We ran r²SCAN+rVV10 on CPtZr₃ (space group Cmcm) and found that its shear modulus is 82 GPa and its Young's modulus (Y) is 212 GPa. We ran r2SCAN on a (210) slab of Co2Si-type dinickel germanide (spin polarisation off) and found that its E_surf is 1.46 J/m². When CLu₃Sn (space group Pm-3m) is calculated with r²SCAN+rVV10, the bulk modulus B0 is 99 GPa. We ran r2SCAN on Cd₂₄CrO₃₂Zn₇ (space group Cm) (remark: the magnetic order is undecided) and found that its site magnetic moment (max.) is 1.56 μ_B, its magnetisation μ0M is 0.03 T, its absolute DOS spin polarization at EF is 8 % and its energy advantage of parallel spin alignment over the best alternative arrangement is 0.0 meV per magnetic atom. When delafossite CuO₂Sm is calculated with HSE06 (remark: 4f levels left out), the computed electronic band gap is 3.80 eV. When a (110) slab of Al₈As₇Bi (space group F-43m) is calculated with the study of adsorption in HSE06 (starting from r²SCAN's structures), the energy of oxygen adsorption with the Heyd–Scuseria–Ernzerhof (HSE06) functional is -0.31 eV, the energy of sulfur adsorption with the Heyd–Scuseria–Ernzerhof (HSE06) functional is -0.30 eV and the oxygen adsorption energy minus sulfur adsorption energy with the HSE06 hybrid functional is 0.00 eV. When NTi₂Zn MAX phase is calculated with PBEsol, the total magnetic moment per atom is 0.00 μ_B/atom. When BaSb2O6 (space group P-31m) is calculated with r²SCAN, without spin-orbit coupling, at 300 K, the conduction-band density of states effective mass is 0.45 m₀ and the valence-band DOS effective mass is 15.45 m₀. When Ba3AgCr4(PO4)8 (space group P1) is calculated with HSE06 (remark: the magnetic order is undecided), the site magnetic moment (max.) is 1.68 μ_B, the magnetisation μ0M is 0.13 T and the energy advantage of parallel spin alignment over the best alternative arrangement is 0.0 meV per magnetic atom. When S₃SbSc (space group P2₁/m) is calculated with r2SCAN, the r2SCAN high-frequency relative permittivity is 8.15. We ran RPBE on a (001) slab of Ag₅Pd₆Sn (space group P2/m) and found that its workfunction is 4.42 eV. When a (11-20) slab of KO₁₂Sb₃Zn₄ (space group R3) is calculated with r2SCAN, the E_surf is 1.21 J/m². We ran r2SCAN on Y5Si3N9 (space group Cmce) and found that its formation energy from the elements is -1.63 eV per atom. When LiN₂V (space group Pna2₁) is calculated with r2SCAN, the mass per unit volume is 3.19 g/cm³, the decomposition energy (negative if stable) is -1 meV per atom and the cohesive energy per atom is 4.97 eV per atom. When the (10-17) surface of Zr5CN4 (space group R-3m) is calculated with PBEsol, the E_surf is 1.97 J/m². When monoclinic barium orthotitanate is calculated with r²SCAN+rVV10, the total magnetic moment per atom is 0.00 μ_B/atom. When NScTi₂ (space group Cmmm) is calculated with PBEsol, the bulk modulus B0 is 125 GPa. When a (010) slab of LiRh₂Zn₃ (space group Cmmm) is calculated with the study of adsorption in the RPA (on RPBE's orbitals and structures), the E_top − E_other for CO (RPA, most favorable other site) is -0.25 eV and the RPA site energy difference for adsorbed H (atop minus most favorable other site) is 0.39 eV. We ran the study of a defect (r²SCAN, against HSE06's band edges, with one trapped carrier's self-interaction removed) on the point defect Hᵢ in O₅PaTa (space group C2/c) and found that its defect formation energy at mid-gap under the most favorable growth conditions is -0.01 eV. When the point defect Nb(Sn) in Ca₇N₆Sn (space group Ibam) is calculated with a hydrogen-like model (on r²SCAN's band mass) (remark: a hydrogen-like estimate), the donor energy level below the bottom of the conduction band is 0.01 eV and the depth of the defect's deepest level from the nearer band edge is 0.01 eV. We ran r2SCAN on Hf₅OsSb₂ (space group I4/mcm) and found that its mass per unit volume is 12.99 g/cm³, its decomposition energy (negative if stable) is 27 meV per atom, its cohesive energy per atom is 6.19 eV per atom and its N(EF) is 0.66 per eV per atom. When Se₄SnSrZn (space group Fdd2) is calculated with r²SCAN+rVV10, the bulk modulus B0 is 35 GPa. We ran r2SCAN on As₂SSc₃ (space group Immm) and found that its formation energy from the elements is -1.80 eV per atom. When the (100) surface of Pt2Ge5 (space group C2/c) is calculated with r2SCAN, the E_surf is 0.44 J/m². When a (112) slab of La₂Sb (space group I4/mmm) is calculated with r2SCAN, the workfunction is 2.99 eV. When CdCu₂GeSe₂Te₂ (space group C2) is calculated with HSE06+D3, the total magnetic moment per atom is 0.00 μ_B/atom. When Ti3CrCo2 (space group P-3m1) is calculated with r²SCAN+rVV10, the mass per unit volume is 6.54 g/cm³, the decomposition energy (negative if stable) is 69 meV per atom, the cohesive energy per atom is 4.95 eV per atom and the N(EF) is 0.73 per eV per atom. When L21 Au₂HfIn is calculated with r2SCAN, the total magnetic moment per atom is 0.00 μ_B/atom. When Ca2Al2O5 (space group Ima2) is calculated with GW (G0W0 from r²SCAN), the computed electronic band gap is 6.40 eV. We ran r2SCAN on a dilute Sb solute in TiFeGe2 (space group Pbam) and found that its E_sol(Sb) is 0.62 eV, its enthalpy of solution of Sb at saturation is 0.62 eV, its relaxation volume of the Sb solute is 6.8 Å3 and its ΔH_sol(saturation) − ΔH_sol(elemental reference) is 0.00 eV. We ran r2SCAN on Sn₂Te₃ (space group R-3m) and found that its average volume per atom is 32.8 Å³/atom. We ran r2SCAN on the (10-14) surface of Ba2CuO2Cl (space group R-3m) and found that its valence band maximum below the vacuum level is 3.45 eV.